Computed values

When ordered Mg0.5Zn0.5Pd (space group Fm-3m, #225) is calculated with PBEsol, the enthalpy of formation is -0.64 eV per atom.
When Mg2AlSi2 (space group Immm, #71) is calculated with MACE-MPA-0 (machine-learned potential) (remark: without LO-TO splitting), the ω_max(Γ) is 327 cm-1.
We ran PBEsol+DMFT on Fe7Ga3 (space group C2/m, #12) and found that its maximum long-time d-shell magnetic moment in the paramagnetic phase is 1.886 μ_B and its instantaneous d-shell moment (maximum over sites) is 2.380 μ_B.
When Mg2CdSe3 (space group C2/m) is calculated with revPBE0, the calculated band gap is 2.13 eV.